[r²SCAN+rVV10] As3Se2 (R-3m), (0001)-oriented surface: WF = 5.39 eV
[r²SCAN] LiAu3 (Pm-3m), (211) surface: WF = 4.40 eV